Calculated properties

| Compound | Space group | System | Method | Remark | Result |
|---|---|---|---|---|---|
| NiAs-type PtSb | P63/mmc | (10-10) surface, 3.7 Å film | PBE | - | average nearest-neighbor distance 2.720 angstrom; slab thickness between the outermost nuclei 2.014 angstrom; shortest nearest-neighbor distance 2.720 angstrom |
| TiGeSi | C2/c | (100) surface, t_film = 4.2 Å | PBEsol | - | average nearest-neighbor distance 2.461 angstrom; slab thickness between the outermost nuclei 2.912 angstrom; shortest nearest-neighbor distance 2.449 angstrom |
| Mo₃Se₂STe₃ | - | nanosheet | PBEsol | - | average nearest-neighbor distance 2.534 angstrom; height difference Δz between the highest and lowest atoms 3.733 angstrom; lattice parameter a 3.360 angstrom; unit cell dimension b 17.39 angstrom; average distance from S to its 3 nearest neighbors 2.404 angstrom; average distance from Se to its 3 nearest neighbors 2.524 angstrom |
| naquite (iron monosilicide) | - | (001) surface, t_film = 8.8 Å | r2SCAN | - | average nearest-neighbor distance 2.297 angstrom; slab thickness between the outermost nuclei 7.624 angstrom; shortest nearest-neighbor distance 2.261 angstrom |
| GaMoSi | P3₂12 | (0001) surface, t_film = 8.8 Å | PBE | - | average nearest-neighbor distance 2.567 angstrom; slab thickness between the outermost nuclei 6.900 angstrom; shortest nearest-neighbor distance 2.485 angstrom |
| LaSO | Cmce | (110) surface, t_film = 8.0 Å | r2SCAN | - | average nearest-neighbor distance 2.197 angstrom; slab thickness between the outermost nuclei 7.222 angstrom; shortest nearest-neighbor distance 2.088 angstrom |
| FeB-type manganese monoboride | - | (001) surface, t_film = 4.1 Å | PBE | doubtful | average nearest-neighbor distance 1.880 angstrom; slab thickness between the outermost nuclei 2.952 angstrom; shortest nearest-neighbor distance 1.655 angstrom |
| L21 SnMnNi₂ | - | (110) surface, t_film = 8.6 Å | PBE | - | average nearest-neighbor distance 2.542 angstrom; slab thickness between the outermost nuclei 7.044 angstrom; shortest nearest-neighbor distance 2.490 angstrom |